{"formula": "In2GaAlAs4", "sg": "I-4", "xc": "PBE0@PBE", "calculated E_gap [eV]": 1.62}
{"formula": "ScGa2PO7", "sg": "Cm", "xc": "GW (G0W0 from PBEsol)", "calculated E_gap [eV]": 6.47}